formula & symmetry & case & functional & remark & result \\
\hline
Ag & Fm-3m & slip by 1/2[1-10] on (111) & PBEsol on r2SCAN geometries & not checked against measurements & unstable stacking energy, atoms relaxed laterally as well as along the fault normal 121 mJ/m² \\
gas-phase reaction HfCpCl3 + Si(OCH3)(OSiH3)3 → Hf(OSi(OSiH3)3)CpCl2 + CH3Cl & - & second reactant: a molecular model of a methoxy group; surface modeled: silica & ωB97X-D3(BJ) & - & entropy of the singlet transition state relative to the separated reactants at 298 K and 1 bar -247.0 J/(mol K); ZPE correction to the singlet barrier height measured from the isolated reactants -0.5 kJ mol⁻¹ \\
fluorinated monoclinic ZrO2(-111), with 18.0 F per nm² & - & - & r2SCAN+rVV10 & the surface is metastable, as it has a lower form; a thin slab's edges, which may be those of its other face & VBM energy with respect to the vacuum level -9.55 eV; conduction band minimum relative to the vacuum level -4.93 eV \\
Cu$_2$O(100) at a bridging OH coverage of 5.6 nm⁻² (a proxy for the native oxide on Cu) versus methyl-modified amorphous SiO$_2$ at Si-CH$_3$ and OH coverages of 2.8 and 1.4 nm⁻², respectively (a proxy for SiOCH) & - & initial uptake of bis(ethylcyclopentadienyl)ruthenium after the inhibitor acetylacetone (enol) (100 Pa; a layer with a one-molecule gap in each cell wherever it stays), 10 Pa precursor partial pressure & transition-state theory on rev-vdW-DF2//r2SCAN+rVV10 (no better than guessing on published processes) & this method missed its lab check on sticking probabilities; first steps on ideal surfaces, not a film's selectivity; one patch of a glass that a learned potential made; the slab may have a lower form; this approach missed its lab check on selectivity; uptake on SiOCH may be too high; uptake on oxidised Cu may be too low & log10 of the uptake rate on oxidised Cu over that on SiOCH at 250 °C 5.7; log10 of the uptake rate on oxidised Cu over that on SiOCH at 350 °C 4.2 \\